When Pd₆AuZn₂ (No. 69) is calculated with r²SCAN, the volume is 14.8 Å3/atom.

We ran r²SCAN on PbSO (No. 198) and found that its volume is 18.0 Å3/atom.

When Rb₂Cu₂HfTe₄ (No. 21) is calculated with PET-OMat-S (machine-learned potential), the volume is 32.7 Å3/atom.

When ScBi₃O₆ (No. 14) is calculated with HSE, the volume is 14.6 Å3/atom.

We ran r²SCAN on Hf2TiVTa4Ge4 (Amm2) and found that its volume is 17.5 Å3/atom.

We ran GGA-PBEsol on BaPdAgZn (No. 160) and found that its volume is 23.9 Å3/atom.

We ran r2SCAN+SOC on TaPt₂Pd (No. 59) and found that its volume is 15.4 Å3/atom.

When TaRhCoZn (No. 119) is calculated with r²SCAN, the volume is 13.6 Å3/atom.

We ran Stillinger-Weber (force field) on Cd₂Zn₄S₅Te (No. 143) and found that its volume is 22.9 Å3/atom.

When V2Sn (I4/mmm) is calculated with LDA, the volume is 15.0 Å3/atom.

When Heusler HfPd2Sn (Fm-3m) is calculated with r2SCAN+rVV10, the volume is 17.4 Å3/atom.

When Y₄Ir₂Pd (No. 166) is calculated with GGA-PBEsol, the volume is 22.2 Å3/atom.

When Ti₂NbVO₈ (No. 44) is calculated with GGA-PBEsol, the volume is 10.6 Å3/atom.

When BaAu₂F₁₂ (No. 115) is calculated with PET-MAD-S 1.6+D3(BJ) (machine-learned potential), the volume is 16.9 Å3/atom.

We ran PET-OMAD-S (machine-learned potential) on AgAuInAlTe₄ (No. 5) and found that its volume is 31.4 Å3/atom.

We ran GGA-PBEsol on SrZn₂F₆ (No. 162) and found that its volume is 14.1 Å3/atom.